Calculated properties

β-Li₃TaO₄, Hᵢ center
functional: derived from the study of a defect (r2SCAN, against HSE06's band edges), and from the study of self-trapping (r2SCAN, with the carrier's self-interaction removed)
cost of replacing a hole by a proton: -1.29 eV